Rb<sub>2</sub>SbTbTe<sub>4</sub> (space group #10); HSE06 (remark: 4f levels left out); calculated electronic band gap: 1.74 eV
O<sub>4</sub>SeTe (space group #9); HSE06; calculated electronic band gap: 4.19 eV
SrNi3Ir2 (space group Cmcm); HSE06; calculated electronic band gap: 0.00 eV
Ca<sub>3</sub>N<sub>6</sub>NpSc<sub>2</sub> (space group #12); HSE06; calculated electronic band gap: 2.74 eV